- orthorhombic Se$_{3}$O$_{4}$ in Pmmm, no. 47: r2SCAN N(E) within ~0.4 eV of E$_{F}$ 0.150 states/eV per atom
- trigonal Ga$_{3}$NAsSb in P3m1, no. 156: LDA N(E) within ~0.4 eV of E$_{F}$ 0.135 states/eV per atom
- tetragonal CoNiSi$_{4}$ in P4/nmm, no. 129, strained +3.6% in shear between [001] and [100]: PBE N(E) within ~0.4 eV of E$_{F}$ 0.226 states/eV per atom, E(ε) − E(0) 5.419 meV atom⁻¹, σ$_{shear}$ 3.442 GPa
- InNaO in P4/mmm: PBE+D3 N(E) within ~0.4 eV of E$_{F}$ 0.228 states/eV per atom
- cubic BaFeO3 in Pm-3m, spins alternating (111) planes: PBEsol N(E) within ~0.4 eV of E$_{F}$ 0.318 states/eV per atom, largest local magnetic moment (spin contribution) 2.786 Bohr magnetons, energy relative to the ferromagnetically initialized state 207.9 meV per Fe atom
- TaNbC2 in P-6, at 5 GPa: AM05 N(E) within ~0.4 eV of E$_{F}$ 0.535 states/eV per atom
- hexagonal VMnFe$_{4}$ in P$\bar{6}$m2, no. 187, biaxial ε$_{∥}$ = +1.5%, (0001) plane: WC (remark: doubtful: the average over energy may be far from the value at the Fermi level itself, and can even change the other way) N(E) within ~0.4 eV of E$_{F}$ 1.234 states/eV per atom, spin polarization ratio near the Fermi energy -3.62 %
- monoclinic PtPdSi$_{2}$ in Pm, no. 6: PBEsol N(E) within ~0.4 eV of E$_{F}$ 0.260 states/eV per atom
- TaWMo2S8 in Imm2, +1.2% biaxial strain in the (010) plane: r2SCAN+D3(BJ) N(E) within ~0.4 eV of E$_{F}$ 0.195 states/eV per atom, E(ε) − E(0) 4.671 meV atom⁻¹, ⟨σ$_{∥}$⟩ (tension positive) 3.341 GPa
- BaNi2PAs in P4mm, no spin: PBE (remark: doubtful) N(E) within ~0.4 eV of E$_{F}$ 0.709 states/eV per atom
- Pt5Te4 in P21/c: PBEsol N(E) within ~0.4 eV of E$_{F}$ 0.365 states/eV per atom
- orthorhombic Hf$_{3}$Nb$_{5}$C$_{2}$N$_{6}$ in Amm2, no. 38, biaxial ε$_{∥}$ = +1%, (001) plane: optB88-vdW N(E) within ~0.4 eV of E$_{F}$ 0.343 states/eV per atom
- Ge3Si2C in Cm: PBE+rVV10L (remark: doubtful: the cell's symmetry or starting geometry may have kept it from a lower structure) N(E) within ~0.4 eV of E$_{F}$ 0.110 states/eV per atom
- trigonal MoTaS$_{2}$Se$_{2}$ in P3m1, no. 156, cell parameters taken from MoReS$_{2}$Se$_{2}$: PBE+D3(BJ) N(E) within ~0.4 eV of E$_{F}$ 0.348 states/eV per atom
- hexagonal TiTa$_{8}$AlC$_{6}$ in P$\bar{6}$m2, no. 187, uniaxial strain ∥ [11$\bar{2}$0]: -1%: PBE (remark: doubtful: the cells may differ in a second way, such as a distortion that only some of them made, so their differences needn't come from the stated change) N(E) within ~0.4 eV of E$_{F}$ 0.443 states/eV per atom, spin polarization ratio near the Fermi energy 4.50 %, largest local magnetic moment (spin contribution) 0.348 Bohr magnetons, E(ε) − E(0) 0.918 meV atom⁻¹
- Au9Ag2CuIn3 in P3m1: PBE N(E) within ~0.4 eV of E$_{F}$ 0.326 states/eV per atom
- rhombohedral CaTi$_{4}$O$_{8}$ in R$\bar{3}$m, no. 166: PBE N(E) within ~0.4 eV of E$_{F}$ 0.475 states/eV per atom
- monoclinic Pt$_{2}$Pd$_{2}$GeSi in Cm, no. 8: r2SCAN+SOC N(E) within ~0.4 eV of E$_{F}$ 0.321 states/eV per atom
- rhombohedral AuCuSn$_{2}$ in R$\bar{3}$, no. 148, biaxial ε$_{∥}$ = +2%, (0001) plane: PW91 N(E) within ~0.4 eV of E$_{F}$ 0.369 states/eV per atom, E(ε) − E(0) 5.957 meV atom⁻¹, ⟨σ$_{∥}$⟩ (tension positive) 2.173 GPa
- AuGaSe2 in P-6m2: PBE+D3(BJ) N(E) within ~0.4 eV of E$_{F}$ 0.616 states/eV per atom
- W2Mo2Se3Te5 in Pm: r2SCAN+D3(BJ) N(E) within ~0.4 eV of E$_{F}$ 0.247 states/eV per atom
- tetragonal HfSn$_{3}$Se$_{8}$ in I$\bar{4}$2m, no. 121: r2SCAN N(E) within ~0.4 eV of E$_{F}$ 0.186 states/eV per atom
- tetragonal Hf$_{3}$NbS$_{8}$ in P$\bar{4}$m2, no. 115: PBE (remark: doubtful) N(E) within ~0.4 eV of E$_{F}$ 0.311 states/eV per atom
- monoclinic Hf$_{3}$Nb$_{3}$C$_{5}$ in Cm, no. 8, biaxial ε$_{∥}$ = -3%, (100) plane: PBE N(E) within ~0.4 eV of E$_{F}$ 0.277 states/eV per atom, E(ε) − E(0) 34.73 meV atom⁻¹, ⟨σ$_{∥}$⟩ (tension positive) -15.10 GPa
- trigonal Si$_{2}$C in P3m1, no. 156: PBEsol N(E) within ~0.4 eV of E$_{F}$ 0.152 states/eV per atom
- trigonal Co$_{5}$Ag$_{6}$Ni in P3m1, no. 156: PBE N(E) within ~0.4 eV of E$_{F}$ 0.907 states/eV per atom, spin polarization ratio near the Fermi energy -58.55 %, largest local magnetic moment (spin contribution) 1.856 Bohr magnetons
- orthorhombic MgFeO$_{2}$ in Pmmm, no. 47, biaxial ε$_{∥}$ = +1%, (001) plane: PBE (remark: doubtful) N(E) within ~0.4 eV of E$_{F}$ 0.642 states/eV per atom
- cubic In in Pm$\bar{3}$m, no. 221, at 1 GPa: r2SCAN N(E) within ~0.4 eV of E$_{F}$ 0.500 states/eV per atom
- hexagonal ZrN in P6$_{3}$/mmc, no. 194, input structure in space group P63mc: PBEsol N(E) within ~0.4 eV of E$_{F}$ 0.350 states/eV per atom, energy per atom referenced to the NiAs-type structure 0.450 meV atom⁻¹
- tetragonal YVAs$_{2}$ in P4/mmm, no. 123: rSCAN N(E) within ~0.4 eV of E$_{F}$ 0.569 states/eV per atom, largest local magnetic moment (spin contribution) 2.166 Bohr magnetons
- rhombohedral HfZr$_{2}$TiSe$_{8}$ in R3m, no. 160, at 6 GPa: revTPSS N(E) within ~0.4 eV of E$_{F}$ 0.394 states/eV per atom
- Hf2MoTiO8 in P-4m2: r2SCAN N(E) within ~0.4 eV of E$_{F}$ 0.140 states/eV per atom, spin polarization ratio near the Fermi energy 45.02 %, largest local magnetic moment (spin contribution) 1.701 Bohr magnetons